First-principles data

r2SCAN meta-GGA gives an In atom (neighbours O at 2.03, 2.04, 2.06 and 2.09 Å; nearest metal Ga at 3.37 Å; 2.83 Å from the defect) at an O vacancy (charge +1; the missing O was bonded to 3 In and 1 Zn; nearest metals In at 1.9 Å, Zn at 2.2 Å, In at 2.5 Å, In at 2.8 Å and In at 2.9 Å) in a-InGaZnO4 (low density, 5.53 g/cc) (remark: not checked against measurements; a learned potential made the glass; this method's Ga and In couplings were 30 to 70% too small in two measured radicals; the isotropic part lacks core polarization; this form is never the stable one in HSE06) an isotropic hyperfine parameter a for In-115 of 223 MHz, a smallest-magnitude principal value of the ¹¹⁵In hyperfine tensor of 220 MHz, a ¹¹⁵In A-tensor principal value (middle by absolute value) of 221 MHz and a ¹¹⁵In HFCC (largest-magnitude principal component) of 230 MHz.

r2SCAN+rVV10 gives H2 adsorbed on the clean Ru(0001) surface (coverage 0.99 per nm², reacted: split into 2 × H (on Ru), 1 H-H bond opened) (remark: this method missed its lab check; other products may be lower) a reactive adsorption energy from the gas (negative if exothermic) of -1.41 eV.

transition-state theory on ωB97M-V//r2SCAN+rVV10 gives H2 adsorbed on a full inhibitor layer of CF3COOH (bound by CF3COOH + OH* → C2O2F3* + H2O; 0.7 per nm²) on methylated a-SiO2 (SiOCH model) with 2.8 Si-CH3 and 1.4 OH per nm² (A = 1.45 nm² per cell) (remark: r2SCAN+rVV10 missed its lab check on layers' densities and losses; one patch of a glass that a learned potential made; the slab may have a lower form) a k_B T² d ln k_des/dT for molecular desorption at 250 °C of 0.01 eV, a log10 k_des (k_des in s⁻¹) for desorption of the intact molecule at 150 °C of 11.9, a log10 k_des (k_des in s⁻¹) for desorption of the intact molecule at 250 °C of 11.9, a log10 k_des (k_des in s⁻¹) for desorption of the intact molecule at 350 °C of 12.0 and a log10 k_des (k_des in s⁻¹) for desorption of the intact molecule at 450 °C of 11.9.

r2SCAN ΔSCF on r2SCAN+rVV10 geometries gives an Al atom (in CH3AlCl; bonded to C and Cl, and to 3 N of the surface) of the adsorbed product of the step N-H* + AlMe2Cl → N-AlMeCl* + CH4 on NH2/NH-terminated β-Si3N4(0001) with 6.0 NH2 nm⁻² and 6.0 NH nm⁻² (coverage = 0.67/nm2) (remark: not checked against measurements; the product may have lower forms) a chemical shift of the aluminum 2p3/2 binding energy relative to aluminum bound to 2 C and Cl in vapour-phase dimethylaluminium chloride of -2.88 eV, an initial-state part of the Al 2p3/2 shift (relative to Al bonded to 2 C and Cl in gaseous AlMe2Cl) of -1.35 eV and a final-state (screening) part of the Al 2p3/2 shift (relative to Al bonded to 2 C and Cl in gaseous AlMe2Cl) of -1.53 eV.